{"compound": "a free-standing (10-11) film of 6 cation layers cut from hexagonal (P-3m1) La2O3", "system": "indexed on a 3.9 × 3.9 × 6.1 Å cell, 2×1 cell, with 3 H2O taken up on each face per 55 Å² cell", "method": "r2SCAN+rVV10", "remark": "not checked against measurements; sensitive to the arrangement of H; the k-mesh can miss a band edge", "E_vac − E_VBM averaged over both surfaces [eV]": 5.36, "E_vac − E_CBM averaged over both faces [eV]": 1.09, "calculated energy band gap (counting any surface states) [eV]": 4.26}
{"compound": "unsupported (100) nanosheet comprising 6 cationic layers of antipolar Pbca-Hf₀.₅Zr₀.₅O₂", "system": "10.0 × 5.2 × 5.1 Å cell setting, Hf/Zr ordered in alternate layers, 2 excess O bound as peroxide per 27 Å² of each surface", "method": "r2SCAN+rVV10", "remark": "the same calculation in HSE06 missed its lab check; the k-mesh can miss a band edge", "depth of the bulk valence band maximum below the average of the two surface vacuum levels [eV]": 9.57}
{"compound": "a free-standing (001) film of 6 cation layers cut from monoclinic (P21/c) ZrO2", "system": "2×1 cell, bare, doped with 2 Y for Zr and 1 O vacancy per 54 Å² cell, dopants in the middle layers", "method": "r2SCAN+rVV10", "remark": "not checked against measurements; the doped film is only metastable; the k-mesh can miss a band edge", "ionisation energy on the higher-vacuum-level side [eV]": 8.15, "ionization energy of the surface with the lower vacuum level [eV]": 8.09, "higher-vacuum-level-side electron affinity [eV]": 4.16, "electron affinity Eea of the termination with the lower vacuum energy [eV]": 4.11, "calculated energy band gap (counting any surface states) [eV]": 3.98}
{"compound": "unsupported (0001) slab of corundum-type α-Al₂O₃ (space group R-3c) containing 7 cation layers", "system": "surface-doped with 1 In for Al per 78 Å² cell (outermost cation layer), 2×2, clean, cell for indices 4.8 × 4.8 × 13.0 Å", "method": "r2SCAN+rVV10", "remark": "not checked against measurements; the k-mesh can miss a band edge", "IP (surface near the dopants) [eV]": 5.96, "ionisation potential of the surface furthest from the dopants [eV]": 6.47, "electron affinity (EA) at the face closest to the dopants [eV]": 2.84, "E_vac − E_CBM at the far surface [eV]": 3.35, "calculated energy band gap (counting any surface states) [eV]": 3.12}
{"compound": "a free-standing (010) film of 6 cation layers cut from polar orthorhombic (Pmn21) HfO2", "system": "indexed on a 3.4 × 5.1 × 3.8 Å cell, with 2 H2O taken up on each face per 26 Å² cell", "method": "r2SCAN+rVV10", "remark": "the same calculation in HSE06 missed its lab check; sensitive to the arrangement of H; the k-mesh can miss a band edge", "depth of the bulk valence band maximum below the average of the two surface vacuum levels [eV]": 6.48}
{"compound": "freestanding GaN thin film with (10-10) orientation and 6 cation layers derived from the wurtzite structure (P63mc)", "system": "1 Y_Ga in a bare 2×1 cell of 33 Å², dopants in the innermost layers", "method": "r2SCAN+rVV10", "remark": "not checked against measurements; the k-mesh can miss a band edge", "ionisation energy on the higher-vacuum-level side [eV]": 5.96, "ionization energy of the surface with the lower vacuum level [eV]": 5.76, "higher-vacuum-level-side electron affinity [eV]": 4.02, "electron affinity Eea of the termination with the lower vacuum energy [eV]": 3.81, "calculated energy band gap (counting any surface states) [eV]": 1.94}
{"compound": "isolated slab with 5 metal-atom layers built from bulk non-polar Pbcn ZrO₂ in the (101) orientation", "system": "indices based on a 5.0 × 5.6 × 5.2 Å unit cell, bare surfaces", "method": "HSE06 on r2SCAN+rVV10 geometries", "remark": "not checked against measurements; the Pbcn crystal isn't quite a minimum; it may have no barrier to the lower form; only metastable; the k-mesh can miss a band edge", "ionisation energy on the higher-vacuum-level side [eV]": 6.88, "higher-vacuum-level-side electron affinity [eV]": 2.26}
{"compound": "free-standing (110)-cut membrane of rutile-structured GeO₂ (P42/mnm) comprising 4 cationic layers", "system": "1 × (one O → 2 Cl) per face, 2×1 cell, 36 Å²", "method": "r2SCAN+rVV10", "remark": "the same calculation in HSE06 missed its lab check; the k-mesh can miss a band edge", "depth of the bulk valence band maximum below the average of the two surface vacuum levels [eV]": 8.43}
{"compound": "free-standing (110)-cut membrane of rutile-structured TiO₂ (P42/mnm) comprising 6 cationic layers", "system": "2x1 cell, bare film, Ba-doped at 1 Ti sites with 1 O vacancy, cell area 38 Å², dopants in the 2nd cation layer", "method": "r2SCAN+rVV10", "remark": "not checked against measurements; the k-mesh can miss a band edge", "IP (surface near the dopants) [eV]": 7.95, "ionisation potential of the surface furthest from the dopants [eV]": 7.64, "electron affinity (EA) at the face closest to the dopants [eV]": 5.63, "E_vac − E_CBM at the far surface [eV]": 5.32, "calculated energy band gap (counting any surface states) [eV]": 2.32}
{"compound": "P-3m1 hexagonal La₂O₃ (0001) film, free-standing, 6 cation layers", "system": "hkl referred to a 3.9×3.9×6.1 Å cell, p(2×2) surface cell, clean surfaces, 2 Sr substituting La and 1 O vacancy per 53 Å², dopants in cation layer 2", "method": "r2SCAN+rVV10", "remark": "not checked against measurements; the k-mesh can miss a band edge", "IP (surface near the dopants) [eV]": 5.65, "ionisation potential of the surface furthest from the dopants [eV]": 5.46, "electron affinity (EA) at the face closest to the dopants [eV]": 2.01, "E_vac − E_CBM at the far surface [eV]": 1.83, "calculated energy band gap (counting any surface states) [eV]": 3.63}
{"compound": "a free-standing (100) film of 6 cation layers cut from polar orthorhombic (Pca21) HfO2", "system": "polar axis c, 1×2 cell, bare, doped with 1 Be for Hf and 1 O vacancy per 51 Å² cell, dopants in the middle layers", "method": "one-shot HSE06 on r2SCAN+rVV10 orbitals and geometries", "remark": "not checked against measurements; the doped film is only metastable; the k-mesh can miss a band edge", "ionisation energy on the higher-vacuum-level side [eV]": 8.45, "ionization energy of the surface with the lower vacuum level [eV]": 8.29, "higher-vacuum-level-side electron affinity [eV]": 3.05, "electron affinity Eea of the termination with the lower vacuum energy [eV]": 2.88, "calculated energy band gap (counting any surface states) [eV]": 5.41}
{"compound": "a free-standing (110) film of 6 cation layers cut from rutile (P42/mnm) TiO2", "system": "2×1 cell, bare, doped with 1 Al for Ti and 1 interstitial H per 38 Å² cell, dopants in the middle layers", "method": "r2SCAN+rVV10", "remark": "not checked against measurements; the k-mesh can miss a band edge", "ionisation energy on the higher-vacuum-level side [eV]": 7.72, "ionization energy of the surface with the lower vacuum level [eV]": 7.51, "higher-vacuum-level-side electron affinity [eV]": 5.51, "electron affinity Eea of the termination with the lower vacuum energy [eV]": 5.31, "calculated energy band gap (counting any surface states) [eV]": 2.20}
{"compound": "a free-standing (111) film of 6 cation layers cut from polar orthorhombic (Pca21) Hf0.5Zr0.5O2", "system": "polar axis c, Hf and Zr in alternate planes, 1×2 cell, with 2 × (OH⁻ added on the positive face and H⁺ added on the negative face), doped with 1 Si for Hf per 91 Å² cell, dopants in the middle layers", "method": "one-shot HSE06 on r2SCAN+rVV10 orbitals and geometries", "remark": "not checked against measurements; sensitive to the arrangement of H; the k-mesh can miss a band edge", "ionization potential (IP) on the positive-polarization side [eV]": 7.35, "ionization energy (IE) at the face with negative polarization charge [eV]": 6.71, "EA (positive polar face) [eV]": 2.11, "electron affinity of the negative polar surface [eV]": 1.47, "calculated energy band gap (counting any surface states) [eV]": 5.24}
{"compound": "a free-standing (001) film of 6 cation layers cut from polar orthorhombic (Pca21) Hf0.5Zr0.5O2", "system": "polar axis c, Hf and Zr in alternate planes, 1×2 cell, with 2 × (OH⁻ added on the positive face and H⁺ added on the negative face), doped with 2 Nd for Hf and 1 O vacancy per 53 Å² cell, dopants in the outermost cation layer at the polarization's positive face", "method": "r2SCAN+rVV10", "remark": "not checked against measurements; includes a lasting rearrangement of the host; sensitive to the arrangement of H; the k-mesh can miss a band edge; 4f levels left out", "ionization potential (IP) on the positive-polarization side [eV]": 6.09, "ionization energy (IE) at the face with negative polarization charge [eV]": 5.48, "EA (positive polar face) [eV]": 2.30, "electron affinity of the negative polar surface [eV]": 1.69, "calculated energy band gap (counting any surface states) [eV]": 3.79}
{"compound": "a free-standing (001) film of 6 cation layers cut from monoclinic (P21/c) HfO2", "system": "2×1 cell, bare, doped with 1 Nb for Hf and 1 N for O per 53 Å² cell, dopants in the second cation layer", "method": "one-shot HSE06 on r2SCAN+rVV10 orbitals and geometries", "remark": "not checked against measurements; the k-mesh can miss a band edge", "IP (surface near the dopants) [eV]": 8.02, "ionisation potential of the surface furthest from the dopants [eV]": 8.17, "electron affinity (EA) at the face closest to the dopants [eV]": 3.33, "E_vac − E_CBM at the far surface [eV]": 3.49, "calculated energy band gap (counting any surface states) [eV]": 4.68}
{"compound": "unsupported 6-cation-layer ZrO₂ (-111) slab cleaved from the monoclinic P21/c phase", "system": "1 Zr of the second cation layer replaced by Ca, with 1 O vacancy, per 44 Å² cell, no adsorbates", "method": "one-shot HSE06 on r2SCAN+rVV10 orbitals and geometries", "remark": "not checked against measurements; includes a move of the O vacancy to the surface; the k-mesh can miss a band edge", "IP (surface near the dopants) [eV]": 6.92, "ionisation potential of the surface furthest from the dopants [eV]": 7.59, "electron affinity (EA) at the face closest to the dopants [eV]": 1.89, "E_vac − E_CBM at the far surface [eV]": 2.56, "calculated energy band gap (counting any surface states) [eV]": 5.03}
{"compound": "a free-standing (101) film of 6 cation layers cut from tetragonal (P42/nmc) ZrO2", "system": "indexed on a 3.6 × 3.6 × 5.2 Å cell, with 2 H2O taken up on each face, doped with 1 La for Zr and 1 interstitial H per 45 Å² cell, dopants in the second cation layer", "method": "r2SCAN+rVV10", "remark": "not checked against measurements; sensitive to the arrangement of H; the k-mesh can miss a band edge", "IP (surface near the dopants) [eV]": 6.91, "ionisation potential of the surface furthest from the dopants [eV]": 6.88, "electron affinity (EA) at the face closest to the dopants [eV]": 2.52, "E_vac − E_CBM at the far surface [eV]": 2.48, "calculated energy band gap (counting any surface states) [eV]": 4.40}
{"compound": "unsupported 6-cation-layer Hf₀.₅Zr₀.₅O₂ (-111) slab cleaved from the monoclinic P21/c phase", "system": "Hf and Zr in alternate planes, bare, doped with 1 Y for Hf and 1 interstitial H per 44 Å² cell, dopants in the middle layers", "method": "one-shot HSE06 on r2SCAN+rVV10 orbitals and geometries", "remark": "not checked against measurements; the k-mesh can miss a band edge", "ionisation energy on the higher-vacuum-level side [eV]": 7.62, "ionization energy of the surface with the lower vacuum level [eV]": 7.46, "higher-vacuum-level-side electron affinity [eV]": 2.45, "electron affinity Eea of the termination with the lower vacuum energy [eV]": 2.29, "calculated energy band gap (counting any surface states) [eV]": 5.17}
{"compound": "isolated slab with 6 metal-atom layers built from bulk ferroelectric Pca21 Hf₀.₅Zr₀.₅O₂ in the (001) orientation", "system": "P along c, Hf and Zr in alternate planes, 1×2 periodicity, 2 OH⁻ on the positive polar surface and 2 H⁺ on the negative polar surface, doping 2 Lu_Hf and 1 V_O per 53 Å², dopant sites in the central layers", "method": "one-shot HSE06 on r2SCAN+rVV10 orbitals and geometries", "remark": "not checked against measurements; sensitive to the arrangement of H; the k-mesh can miss a band edge; 4f levels left out", "ionization potential (IP) on the positive-polarization side [eV]": 7.57, "ionization energy (IE) at the face with negative polarization charge [eV]": 7.82, "EA (positive polar face) [eV]": 2.20, "electron affinity of the negative polar surface [eV]": 2.45, "calculated energy band gap (counting any surface states) [eV]": 5.37}
{"compound": "unsupported (110) thin film of I41/amd anatase TiO₂ with a thickness of 12 metal-atom layers", "system": "H₂O uptake: 3 per 25 Å² per face", "method": "HSE06 on r2SCAN+rVV10 geometries", "remark": "this method missed its lab check; some molecules are loosely bound and turn easily; sensitive to the arrangement of H; the k-mesh can miss a band edge", "bulk-referenced ionization potential on the side with the higher vacuum level [eV]": 6.96, "ionization energy from the bulk VBM at the surface with the lower vacuum level [eV]": 6.89}
{"compound": "a free-standing (101) film of 6 cation layers cut from tetragonal (P42/nmc) Hf0.5Zr0.5O2", "system": "indexed on a 3.6 × 3.6 × 5.2 Å cell, Hf and Zr in alternate planes, bare, doped with 1 Ca for Hf and 1 O vacancy per 45 Å² cell, dopants in the middle layers", "method": "r2SCAN+rVV10", "remark": "not checked against measurements; the doped film is only metastable; the k-mesh can miss a band edge", "ionisation energy on the higher-vacuum-level side [eV]": 7.15, "ionization energy of the surface with the lower vacuum level [eV]": 6.81, "higher-vacuum-level-side electron affinity [eV]": 2.86, "electron affinity Eea of the termination with the lower vacuum energy [eV]": 2.52, "calculated energy band gap (counting any surface states) [eV]": 4.29}
{"compound": "freestanding GaN thin film with (10-10) orientation and 6 cation layers derived from the wurtzite structure (P63mc)", "system": "2x1 cell, bare film, Al-doped at 1 Ga sites, cell area 33 Å², dopants in the 2nd cation layer", "method": "r2SCAN+rVV10", "remark": "not checked against measurements; the k-mesh can miss a band edge", "IP (surface near the dopants) [eV]": 5.91, "ionisation potential of the surface furthest from the dopants [eV]": 5.93, "electron affinity (EA) at the face closest to the dopants [eV]": 3.89, "E_vac − E_CBM at the far surface [eV]": 3.92, "calculated energy band gap (counting any surface states) [eV]": 2.01}
{"compound": "a free-standing (100) film of 6 cation layers cut from cubic (fluorite, Fm-3m) CeO2", "system": "with 1 HF taken up on each face per 29 Å² cell", "method": "HSE06 on r2SCAN+rVV10 geometries", "remark": "not checked against measurements; sensitive to the arrangement of H; the k-mesh can miss a band edge", "E_vac − E_VBM averaged over both surfaces [eV]": 8.30, "E_vac − E_CBM averaged over both faces [eV]": 4.79, "calculated energy band gap (counting any surface states) [eV]": 3.51}
{"compound": "t-Hf₀.₅Zr₀.₅O₂ (101) slab in vacuum (P42/nmc, 6 cation layers)", "system": "indexed on a 3.6 × 3.6 × 5.2 Å cell, Hf and Zr in alternate planes, with 2 H2O taken up on each face, doped with 1 La for Hf and 1 interstitial H per 45 Å² cell, dopants in the second cation layer at the face with the higher vacuum level before doping", "method": "r2SCAN+rVV10", "remark": "not checked against measurements; sensitive to the arrangement of H; the k-mesh can miss a band edge", "ionization potential, face with the higher vacuum level before doping [eV]": 6.86, "ionization potential, face with the lower vacuum level before doping [eV]": 6.90, "EA, face with the higher undoped vacuum level [eV]": 2.43, "EA on the side with the lower vacuum level before dopant incorporation [eV]": 2.47, "calculated energy band gap (counting any surface states) [eV]": 4.43}
{"compound": "unsupported (001) nanosheet comprising 6 cationic layers of antipolar Pbca-ZrO₂", "system": "bare slab, Al-doped in the central layers, 2 Zr replaced and 1 O removed per 53 Å² cell, indexed to a 10.1 × 5.3 × 5.1 Å cell", "method": "one-shot HSE06 on r2SCAN+rVV10 orbitals and geometries", "remark": "not checked against measurements; the doped film is only metastable; the k-mesh can miss a band edge", "ionisation energy on the higher-vacuum-level side [eV]": 7.85, "ionization energy of the surface with the lower vacuum level [eV]": 7.51, "higher-vacuum-level-side electron affinity [eV]": 3.05, "electron affinity Eea of the termination with the lower vacuum energy [eV]": 2.71, "calculated energy band gap (counting any surface states) [eV]": 4.80}
{"compound": "isolated slab with 6 metal-atom layers built from bulk ferroelectric Pca21 HfO₂ in the (100) orientation", "system": "polar axis: c, supercell: 1×2 (51 Å²), surfaces: bare, defects per supercell: 2 Lu_Hf + 1 V_O, dopant position: outermost cation layer", "method": "r2SCAN+rVV10", "remark": "not checked against measurements; the doped film is only metastable; the k-mesh can miss a band edge; 4f levels left out", "IP (surface near the dopants) [eV]": 6.97, "ionisation potential of the surface furthest from the dopants [eV]": 7.67, "electron affinity (EA) at the face closest to the dopants [eV]": 3.12, "E_vac − E_CBM at the far surface [eV]": 3.82, "calculated energy band gap (counting any surface states) [eV]": 3.85}
{"compound": "isolated slab with 6 metal-atom layers built from bulk ferroelectric Pca21 HfO₂ in the (111) orientation", "system": "P ∥ c, 1 OH⁻ (positive face) and 1 H⁺ (negative face) per 45 Å² cell, with 2 Al in place of Hf and 1 missing O, dopants in the −P face's outermost cation layer", "method": "r2SCAN+rVV10", "remark": "not checked against measurements; includes a lasting rearrangement of the host; sensitive to the arrangement of H; the k-mesh can miss a band edge", "ionization potential (IP) on the positive-polarization side [eV]": 6.52, "ionization energy (IE) at the face with negative polarization charge [eV]": 6.91, "EA (positive polar face) [eV]": 2.34, "electron affinity of the negative polar surface [eV]": 2.72, "calculated energy band gap (counting any surface states) [eV]": 4.19}
{"compound": "a free-standing (110) film of 6 cation layers cut from rutile (P42/mnm) TiO2", "system": "2×1 cell, bare, doped with 2 Gd for Ti and 1 O vacancy per 38 Å² cell, dopants in the second cation layer", "method": "r2SCAN+rVV10", "remark": "not checked against measurements; the k-mesh can miss a band edge; 4f levels left out", "IP (surface near the dopants) [eV]": 7.96, "ionisation potential of the surface furthest from the dopants [eV]": 7.69, "electron affinity (EA) at the face closest to the dopants [eV]": 5.55, "E_vac − E_CBM at the far surface [eV]": 5.28, "calculated energy band gap (counting any surface states) [eV]": 2.41}
{"compound": "isolated slab with 6 metal-atom layers built from bulk ferroelectric Pca21 ZrO₂ in the (100) orientation", "system": "Ps ∥ c, clean 1×2 surface supercell, 1 Nb_Zr and 1 N_O per 51 Å² cell, placed in cation layer 2", "method": "r2SCAN+rVV10", "remark": "not checked against measurements; the k-mesh can miss a band edge", "IP (surface near the dopants) [eV]": 7.43, "ionisation potential of the surface furthest from the dopants [eV]": 7.58, "electron affinity (EA) at the face closest to the dopants [eV]": 3.81, "E_vac − E_CBM at the far surface [eV]": 3.96, "calculated energy band gap (counting any surface states) [eV]": 3.63}
{"compound": "isolated slab with 6 metal-atom layers built from bulk ferroelectric Pca21 HfO₂ in the (100) orientation", "system": "P ∥ c, bare 1×2 slab cell, 1 Y-for-Hf substitution(s) and 1 H interstitial(s) per 51 Å², dopants in the top cation layer", "method": "r2SCAN+rVV10", "remark": "not checked against measurements; the doped film is only metastable; the k-mesh can miss a band edge", "IP (surface near the dopants) [eV]": 6.34, "ionisation potential of the surface furthest from the dopants [eV]": 7.67, "electron affinity (EA) at the face closest to the dopants [eV]": 2.04, "E_vac − E_CBM at the far surface [eV]": 3.38, "calculated energy band gap (counting any surface states) [eV]": 4.30}
{"compound": "isolated slab with 6 metal-atom layers built from bulk ferroelectric Pca21 ZrO₂ in the (111) orientation", "system": "polar axis c, with 1 × (OH⁻ added on the positive face and H⁺ added on the negative face), doped with 1 Si for Zr per 46 Å² cell, dopants in the outermost cation layer at the polarization's positive face", "method": "one-shot HSE06 on r2SCAN+rVV10 orbitals and geometries", "remark": "not checked against measurements; sensitive to the arrangement of H; the k-mesh can miss a band edge", "ionization potential (IP) on the positive-polarization side [eV]": 7.79, "ionization energy (IE) at the face with negative polarization charge [eV]": 7.06, "EA (positive polar face) [eV]": 2.45, "electron affinity of the negative polar surface [eV]": 1.72, "calculated energy band gap (counting any surface states) [eV]": 5.34}
{"compound": "unsupported (101) thin film of I41/amd anatase TiO₂ with a thickness of 6 metal-atom layers", "system": "bare 2×1 supercell of 39 Å² with 1 Si substituting for Ti, dopants in the surface cation layer", "method": "one-shot HSE06 on r2SCAN+rVV10 orbitals and geometries", "remark": "not checked against measurements; the k-mesh can miss a band edge", "IP (surface near the dopants) [eV]": 8.59, "ionisation potential of the surface furthest from the dopants [eV]": 8.40}